Computed values

LAK on r2SCAN geometries predicts that an O atom (bonded to 1 In, 1 Ga and 1 Zn; 2.65 Å from the defect) at an O vacancy holding two H (charge +2; as one H on metal and a hydroxyl; the missing O was bonded to 2 Ga and 1 Zn; nearest metals Ga at 2.0 Å, Zn at 2.1 Å, Ga at 2.5 Å, Ga at 3.1 Å and In at 3.4 Å) in amorphous InGaZnO4 (remark: such values missed their lab check; a learned potential made the glass) has a quadrupole coupling C_Q of ¹⁷O of 4.48 MHz.
HSE06-D3//r2SCAN+rVV10 predicts that In(acac)3 adsorbed on α-cristobalite SiO2(101) with 4.9 single silanols per nm² (coverage 0.61 per nm², intact) (remark: the same calculation in r2SCAN+rVV10 missed its lab check) has an adsorption energy (negative if bound) of -1.55 eV.